r2SCAN+rVV10 run on Cu (111), bare, reaction [C2H5O]* + MoO2Cl2 → Cl* + [C2H5O]MoO2Cl at a full inhibitor layer of ethanol (bound by EtOH → C2H5O* + ½ H2; 4.7 per nm²), 1.48 nm² cell finished: Bader charge on the reacting Cu atom in the transition state = 0.14 e, Bader charge on the reacting O atom in the transition state = -1.15 e, Bader charge on the reacting Mo atom in the transition state = 2.22 e, Bader charge on the reacting Cl atom in the transition state = -0.57 e